Calculations on Pd2Cu3 in P4/mmm with LAK (remark: doubtful) yield an average DOS within approximately ±0.4 eV of the Fermi level of 0.378 states/eV per atom.
Calculations on Ta3Nb3P2N4 in P1 with PET-OMAD-S (machine-learned potential) yield a bulk modulus K of 256 GPa.
When Ga0.75Al0.25As (alloy, F-43m) is measured, the band gap is 1.81 eV (film, 300 K, direct, reflectivity). With HSE06@PBE, we obtain for a neutral arsenic-on-gallium antisite defect (As(Ga)) (site 1 of 2) in Ga3AlAs4 in Pmm2 (supercell of 32 atoms) a theoretical largest spacing between adjacent energy levels near the Fermi level of 0.584 eV and a theoretical E_LUMO − E_HOMO of 0.584 eV.
Calculations on the (010) surface plane of LuScAlN3 in Imm2 (9.0 Å slab) with r²SCAN yield an electron affinity χ of 2.62 eV.
With HSE06@PBE, we obtain for HfZrO4 in P21/m a theoretical Eg of 6.27 eV.
Calculations on TaW2Mo in C2/c with PET-OMat-S (machine-learned potential) yield a volume per atom of 16.5 Å³ per atom.
Calculations on Cs2S3 in Cmc21 with PBEsol yield a ΔHf of -0.88 eV/atom.
With WC, we obtain for the (0001) surface plane of hexagonal Na3Bi in P63/mmc (14.4 Å slab) (remark: doubtful: it includes the strain energy of another functional's geometry) an E_surf of 0.26 J/m^2.
Calculations on a neutral nitrogen interstitial (N(i)) in Na5NiSO2 in P4/mmm (supercell of 36 atoms) with r2SCAN+rVV10 yield a M_tot per cell of 6.603 Bohr magnetons and a largest single-site spin moment (m_max) of 1.335 Bohr magnetons.
Calculations on HfTi3N4 in C2/m with PET-OMAD-S (machine-learned potential) yield a volume per atom of 9.9 Å³ per atom.
Calculations on substitutional selenium on the iodine site (Se(I)) (next to 2 I) in SbI3Cl8 in P-1 (Se doping level: 16.7%) with LDA (remark: doubtful: the moment doesn't fit the electron count, so bands are partly filled on this k-mesh) yield a M_tot per cell of 0.716 Bohr magnetons and a largest single-site spin moment (m_max) of 0.109 Bohr magnetons.
Calculations on Li2NbBiO6 in R-3 with PBEsol yield a ΘD (elastic) of 525.3 K.